crystal  case  theory  adhesion energy between the two layers [J m⁻²]
ZrSeHI  2D slab, 2L, parallel, top-layer Se over bottom-layer H  r2SCAN+D3(BJ)  0.315
cadmium(II) bromide  2D slab, bilayer, parallel stacking, Br above subsurface Br  rev-vdW-DF2  0.191